DFT results

1. PtSiGe [I-4]: DFT-LDA (remark: doubtful: it includes the strain energy of another functional's geometry) relative energy E_rel (reference: P4/nmm ordering) 18.92 meV/atom
2. In₂AsP [P4/mmm]: RPA@r2SCAN relative energy E_rel (reference: P4/nmm ordering) 7.576 meV/atom